Simulation summary

According to GGA-PBEsol, ordered Hf0.25Zr0.75O2 [Pmm2] (ε = -2.4% along [010], all other strain components zero) has a strain energy of 8.350 meV/atom and a stress along the uniaxial loading direction (positive for tension) of -9.769 GPa. At the PET-MAD-S 1.6 (machine-learned potential) level, Al5C3N [P6_3/mmc] (-1% uniaxial deformation along [0001]) shows a strain energy of 1.142 meV/atom and a stress along the uniaxial loading direction (positive for tension) of -3.230 GPa. According to PET-MAD-S 1.6 (machine-learned potential), thortveitite-type Cd2V2O7 (biaxially strained by -2.4% in the (001) plane) has a strain energy of 4.395 meV/atom and an average in-plane stress (σxx + σyy)/2 (tensile > 0) of -2.130 GPa. According to WC, sphalerite (ZnS) (biaxially strained by +2% in the (111) plane) has a strain energy of 7.346 meV/atom and an average in-plane stress (σxx + σyy)/2 (tensile > 0) of 2.835 GPa. According to SevenNet-l3i5 (machine-learned potential), BaSrCoNiO5 [Pmmm] (biaxially strained by -3% in the (100) plane) has a strain energy of 13.91 meV/atom and an average in-plane stress (σxx + σyy)/2 (tensile > 0) of -5.519 GPa. At the GFN1-xTB (tight binding) level, face-centered cubic Pd (biaxially strained by -1% in the (110) plane) shows a strain energy of 0.490 meV/atom and an average in-plane stress (σxx + σyy)/2 (tensile > 0) of -0.700 GPa. According to PET-MAD-S 1.6 (machine-learned potential), Ga5AlN6 [Cm] (+4.5% biaxial strain in the (100) plane, other dimensions held) has a strain energy of 60.11 meV/atom and an average in-plane stress (σxx + σyy)/2 (tensile > 0) of 17.45 GPa. According to PET-MAD-S 1.6+D3(BJ) (machine-learned potential), ordered In0.5Ga0.5S [P6_3mc] (biaxially strained by +3% in the (0001) plane) has a strain energy of 14.21 meV/atom and an average in-plane stress (σxx + σyy)/2 (tensile > 0) of 3.006 GPa. At the SevenNet-0 (machine-learned potential) level, Sc3Al2InN6 [C2/m] (biaxially strained by -1.5% in the (001) plane) shows a strain energy of 6.466 meV/atom and an average in-plane stress (σxx + σyy)/2 (tensile > 0) of -6.511 GPa. According to PET-MAD-S 1.6 (machine-learned potential), NbW3Mo2 [Amm2] (+0.75% uniaxial strain along [010]) has a strain energy of 0.674 meV/atom and a stress along the uniaxial loading direction (positive for tension) of 1.826 GPa. According to CHGNet 0.3.0 (machine-learned potential), orthorhombic ZnGeN2 (+1.5% uniaxial deformation along [010]) has a strain energy of 1.094 meV/atom and a stress along the uniaxial loading direction (positive for tension) of 2.015 GPa. At the PET-MAD-S 1.6 (machine-learned potential) level, Pt3Ni3Sn2 [P-4m2] (-2.4% uniaxial deformation along [110]) shows a strain energy of 6.051 meV/atom and a stress along the uniaxial loading direction (positive for tension) of -5.769 GPa.